DFT results

LDA+SOC predicts that neutral antisite germanium on the silicon sublattice (next to 2 C) in Si4C3Ge (Pmc2_1, orthorhombic) (32-atom cell, μi = μi(pure element)) (remark: doubtful: it includes the strain energy of another functional's geometry) has a formation energy E_f of 0.61 eV.

PBEsol predicts that a neutral vacant vanadium site in VIrRh2 intermetallic (P4/mmm, tetragonal) (32-atom cell, μi = μi(pure element)) has a formation energy E_f of 3.62 eV.